r²SCAN predicts that C in Fd-3m (in tension along [110], other stresses relaxed) (remark: past the first instability in r2SCAN) has a lateral strain normal to both the tensile axis and [001] at 20% elongation of -0.4 %, a lateral strain normal to both the tensile axis and [001] at 22.5% elongation of -0.5 %, a lateral strain normal to both the tensile axis and [001] at 25% elongation of -0.5 %, a lateral strain normal to both the tensile axis and [001] at 27.5% elongation of -0.7 % and a lateral strain normal to both the tensile axis and [001] at 30% elongation of -0.7 %. r²SCAN gives AlN in P63mc (wurtzite, uniaxial compression along [0001], all other stress components relaxed) a transverse strain ε_[2-1-10] under an applied compressive strain of 9% of 2.5 %, a transverse strain ε_[2-1-10] under an applied compressive strain of 9.5% of 2.7 % and a transverse strain ε_[2-1-10] under an applied compressive strain of 10% of 2.9 %. r²SCAN gives GaAs in F-43m (stretched along [100] with all other stress components relaxed to a constant 8 GPa hydrostatic pressure, stress and strain in excess of their hydrostatic values) a lateral strain normal to both the tensile axis and [010] at 1% elongation of -0.4 %, a lateral strain normal to both the tensile axis and [010] at 2.5% elongation of -0.9 %, a lateral strain normal to both the tensile axis and [010] at 5% elongation of -1.7 %, a lateral strain normal to both the tensile axis and [010] at 7.5% elongation of -2.4 %, a lateral strain normal to both the tensile axis and [010] at 10% elongation of -3.1 % and a lateral strain normal to both the tensile axis and [010] at 12.5% elongation of -3.7 %. r²SCAN gives CoSi2 in Fm-3m (fluorite-type structure, in compression along [100], other stresses relaxed) a lateral strain normal to both the load axis and [010] at 0.8% axial compression of 0.3 %, a lateral strain normal to both the load axis and [010] at 2% axial compression of 0.8 %, a lateral strain normal to both the load axis and [010] at 4% axial compression of 1.5 %, a lateral strain normal to both the load axis and [010] at 6% axial compression of 2.3 %, a lateral strain normal to both the load axis and [010] at 8% axial compression of 3.1 % and a lateral strain normal to both the load axis and [010] at 10% axial compression of 3.9 %. r²SCAN predicts that RuAl in Pm-3m (under a constant hydrostatic pressure of 4 GPa, in tension along [111], other stresses relaxed, stress and strain counted from the hydrostatic state) (remark: run without spin, though a magnetic state lies lower at the highest stress; past the first instability in r2SCAN) has a lateral strain normal to both the tensile axis and [1-10] at 30% elongation of -7.3 %. r²SCAN predicts that GaP in F-43m (in tension along [111], other stresses relaxed) has a lateral strain normal to both the tensile axis and [1-10] at 1% elongation of -0.2 %, a lateral strain normal to both the tensile axis and [1-10] at 2.5% elongation of -0.4 %, a lateral strain normal to both the tensile axis and [1-10] at 5% elongation of -0.7 %, a lateral strain normal to both the tensile axis and [1-10] at 7.5% elongation of -1.0 %, a lateral strain normal to both the tensile axis and [1-10] at 10% elongation of -1.2 % and a lateral strain normal to both the tensile axis and [1-10] at 12.5% elongation of -1.3 %. r²SCAN gives Ge in Fd-3m ([111] tensile deformation with full transverse and shear relaxation) a lateral strain normal to both the tensile axis and [1-10] at 15% elongation of -1.2 %, a lateral strain normal to both the tensile axis and [1-10] at 17.5% elongation of -1.3 %, a lateral strain normal to both the tensile axis and [1-10] at 20% elongation of -1.5 % and a lateral strain normal to both the tensile axis and [1-10] at 22.5% elongation of -1.2 %. r²SCAN predicts that Al in Fm-3m (stretched along [111] with all other stress components relaxed to a constant 8 GPa hydrostatic pressure, stress and strain in excess of their hydrostatic values) (remark: past the first instability in r2SCAN) has a lateral strain normal to both the tensile axis and [1-10] at 20% elongation of -3.0 %, a lateral strain normal to both the tensile axis and [1-10] at 22.5% elongation of -3.3 %, a lateral strain normal to both the tensile axis and [1-10] at 25% elongation of -3.4 %, a lateral strain normal to both the tensile axis and [1-10] at 27.5% elongation of -3.6 %, a lateral strain normal to both the tensile axis and [1-10] at 30% elongation of -3.7 % and a lateral strain normal to both the tensile axis and [1-10] at 32.5% elongation of -3.9 %. r²SCAN predicts that LiTaO3 in R3c (LiNbO3-type, uniaxial compression along [2-1-10], other stress components relaxed) has a transverse strain ε_[01-10] under an applied compressive strain of 12% of 3.6 %, a transverse strain ε_[01-10] under an applied compressive strain of 14% of 4.7 %, a transverse strain ε_[01-10] under an applied compressive strain of 15.4% of 5.9 %, a transverse strain ε_[01-10] under an applied compressive strain of 16% of 6.4 %, a transverse strain ε_[01-10] under an applied compressive strain of 17% of 7.3 % and a transverse strain ε_[01-10] under an applied compressive strain of 18% of 8.6 %. r²SCAN predicts that NiAl in Pm-3m (compression ∥ [100], all other σ_ij = 0) has a lateral strain normal to both the load axis and [010] at 0.8% axial compression of 0.3 %, a lateral strain normal to both the load axis and [010] at 2% axial compression of 0.8 %, a lateral strain normal to both the load axis and [010] at 4% axial compression of 1.6 %, a lateral strain normal to both the load axis and [010] at 6% axial compression of 2.4 %, a lateral strain normal to both the load axis and [010] at 8% axial compression of 3.2 % and a lateral strain normal to both the load axis and [010] at 10% axial compression of 4.0 %. r²SCAN predicts that MoSi2 in I4/mmm (C11b-type structure, compressive loading in the [001] direction, uniaxial stress state) (remark: past the first instability in r2SCAN) has a lateral strain normal to both the load axis and [100] at 30% axial compression of 11.3 %. r²SCAN predicts that an ordered alloy with In on 1 of 6 Ga sites in GaN in P63mc (wurtzite structure, neutral Ga5InN6 cell of symmetry P31m, in tension along [0001], other stresses relaxed) has a lateral strain normal to both the tensile axis and [2-1-10] at 13.8% elongation of -1.5 % and a lateral strain normal to both the tensile axis and [2-1-10] at 15% elongation of -1.4 %. r²SCAN predicts that Ir in Fm-3m ([210] tensile deformation with full transverse and shear relaxation) has a lateral strain normal to both the tensile axis and [001] at 1% elongation of -0.2 %, a lateral strain normal to both the tensile axis and [001] at 2.5% elongation of -0.4 %, a lateral strain normal to both the tensile axis and [001] at 5% elongation of -0.8 % and a lateral strain normal to both the tensile axis and [001] at 7.5% elongation of -1.1 %. r²SCAN gives an ordered alloy with C substituting for 1 of 8 Si atoms in Si in Fd-3m (Si7C (P-43m), uncharged cell, stretched in the [111] direction with all other strains free to relax) a lateral strain ε_lat parallel to [1-10] at 12.5% axial extension of -1.5 %, a lateral strain ε_lat parallel to [1-10] at 13.1% axial extension of -1.5 %, a lateral strain ε_lat parallel to [1-10] at 13.8% axial extension of -1.5 % and a lateral strain ε_lat parallel to [1-10] at 15% axial extension of -1.4 %. r²SCAN predicts that SiC in P63mc (4H structure, tensile strain applied along [10-10], other strain components free to relax) has a lateral strain ε_lat parallel to [-12-10] at 15% axial extension of -1.3 %, a lateral strain ε_lat parallel to [-12-10] at 17.5% axial extension of -1.3 %, a lateral strain ε_lat parallel to [-12-10] at 18.8% axial extension of -1.3 % and a lateral strain ε_lat parallel to [-12-10] at 20% axial extension of -1.3 %. GGA-PBEsol gives Ni in Fm-3m ([110] tensile deformation with full transverse and shear relaxation) a lateral strain normal to both the tensile axis and [001] at 1% elongation of 0.0 %, a lateral strain normal to both the tensile axis and [001] at 2.5% elongation of 0.0 %, a lateral strain normal to both the tensile axis and [001] at 5% elongation of 0.1 %, a lateral strain normal to both the tensile axis and [001] at 6.2% elongation of 0.1 %, a lateral strain normal to both the tensile axis and [001] at 7.5% elongation of 0.1 % and a lateral strain normal to both the tensile axis and [001] at 8.5% elongation of 0.1 %. r²SCAN gives SiO2 in P3121 (α-quartz structure, uniaxial tension along [0001], all other stress components relaxed) (remark: past the first instability in r2SCAN) a lateral strain normal to both the tensile axis and [2-1-10] at 47.5% elongation of -11.4 %. r²SCAN predicts that Al2O3 in R-3c (corundum structure, uniaxial compression along [10-10], all other stress components relaxed) (remark: past the first instability in r2SCAN) has a lateral strain normal to both the load axis and [-12-10] at 20% axial compression of 5.6 %, a lateral strain normal to both the load axis and [-12-10] at 22% axial compression of 6.4 %, a lateral strain normal to both the load axis and [-12-10] at 24% axial compression of 7.0 %, a lateral strain normal to both the load axis and [-12-10] at 25% axial compression of 7.4 % and a lateral strain normal to both the load axis and [-12-10] at 25.5% axial compression of 7.8 %. r²SCAN gives Ta in Im-3m (compression ∥ [111], all other σ_ij = 0) (remark: past the first instability in r2SCAN) a transverse strain ε_[1-10] under an applied compressive strain of 10% of 4.1 %, a transverse strain ε_[1-10] under an applied compressive strain of 12% of 5.0 %, a transverse strain ε_[1-10] under an applied compressive strain of 14% of 5.7 %, a transverse strain ε_[1-10] under an applied compressive strain of 16% of 6.3 %, a transverse strain ε_[1-10] under an applied compressive strain of 18% of 7.1 % and a transverse strain ε_[1-10] under an applied compressive strain of 20% of 7.6 %. r²SCAN gives Mo in Im-3m ([221] tensile deformation with full transverse and shear relaxation) a lateral strain ε_lat parallel to [1-10] at 15% axial extension of -4.1 %, a lateral strain ε_lat parallel to [1-10] at 17.5% axial extension of -4.4 % and a lateral strain ε_lat parallel to [1-10] at 20% axial extension of -4.6 %. r²SCAN predicts that BaTiO3 in P4mm (tetragonal perovskite structure, in tension along [100], other stresses relaxed) (remark: in r2SCAN the structure is unstable, or nearly so, even before it's strained) has a lateral strain ε_lat parallel to [010] at 1% axial extension of -0.2 %, a lateral strain ε_lat parallel to [010] at 2.5% axial extension of -0.6 %, a lateral strain ε_lat parallel to [010] at 5% axial extension of -1.1 %, a lateral strain ε_lat parallel to [010] at 7.5% axial extension of -1.6 %, a lateral strain ε_lat parallel to [010] at 10% axial extension of -2.0 % and a lateral strain ε_lat parallel to [010] at 12.5% axial extension of -2.5 %. r²SCAN predicts that W in Im-3m (compression ∥ [111], all other σ_ij = 0) (remark: past the first instability in r2SCAN) has a transverse strain ε_[1-10] under an applied compressive strain of 18% of 5.6 %, a transverse strain ε_[1-10] under an applied compressive strain of 20% of 6.5 %, a transverse strain ε_[1-10] under an applied compressive strain of 22% of 7.8 %, a transverse strain ε_[1-10] under an applied compressive strain of 24% of 8.7 %, a transverse strain ε_[1-10] under an applied compressive strain of 26% of 9.7 % and a transverse strain ε_[1-10] under an applied compressive strain of 28% of 10.9 %. r²SCAN gives TiSi2 in Fddd (C54 structure, axes b < a < c, in compression along [001], other stresses relaxed) (remark: past the first instability in r2SCAN) a lateral strain normal to both the load axis and [100] at 16% axial compression of 9.6 %, a lateral strain normal to both the load axis and [100] at 16.6% axial compression of 10.8 % and a lateral strain normal to both the load axis and [100] at 18% axial compression of 14.2 %. r²SCAN gives Ru in Fm-3m ([111] tensile deformation with full transverse and shear relaxation) (remark: past the first instability in r2SCAN) a lateral strain normal to both the tensile axis and [1-10] at 20% elongation of -2.7 %, a lateral strain normal to both the tensile axis and [1-10] at 22.5% elongation of -3.0 % and a lateral strain normal to both the tensile axis and [1-10] at 25% elongation of -3.3 %. r²SCAN gives Ga2O3 in C2/m (β-gallia structure, lattice parameters b < c < a, monoclinic angle 104°, compressed in the [100] direction with transverse and shear stresses relaxed) a transverse strain ε_[010] under an applied compressive strain of 0.8% of 0.2 %, a transverse strain ε_[010] under an applied compressive strain of 2% of 0.6 %, a transverse strain ε_[010] under an applied compressive strain of 4% of 1.1 %, a transverse strain ε_[010] under an applied compressive strain of 6% of 1.4 %, a transverse strain ε_[010] under an applied compressive strain of 8% of 1.5 % and a transverse strain ε_[010] under an applied compressive strain of 8.8% of 1.4 %. r²SCAN predicts that Rh in Fm-3m (under a constant hydrostatic tension of 2 GPa, in tension along [100], other stresses relaxed, stress and strain counted from the hydrostatic state) (remark: run without spin, though a magnetic state lies lower at the highest stress; past the first instability in r2SCAN) has a lateral strain ε_lat parallel to [010] at 12.5% axial extension of -3.0 %, a lateral strain ε_lat parallel to [010] at 15% axial extension of -3.5 %, a lateral strain ε_lat parallel to [010] at 17.5% axial extension of -4.1 %, a lateral strain ε_lat parallel to [010] at 20% axial extension of -4.7 %, a lateral strain ε_lat parallel to [010] at 22.5% axial extension of -5.1 % and a lateral strain ε_lat parallel to [010] at 25% axial extension of -5.5 %. r²SCAN gives HfO2 in P21/c (baddeleyite-type, a < b < c setting, β = 100°, [001] compression with zero transverse and shear stresses) (remark: the structure may change to another form before the highest stress; past the first instability in r2SCAN) a lateral strain normal to both the load axis and [010] at 26% axial compression of 6.5 %, a lateral strain normal to both the load axis and [010] at 27% axial compression of 7.3 %, a lateral strain normal to both the load axis and [010] at 28% axial compression of 8.2 % and a lateral strain normal to both the load axis and [010] at 30% axial compression of 9.8 %. r²SCAN gives NiSi in Pnma (MnP-type cell with c > a > b, compressive load parallel to [001], lateral and shear stresses relaxed) a lateral strain normal to both the load axis and [100] at 10% axial compression of 7.5 %.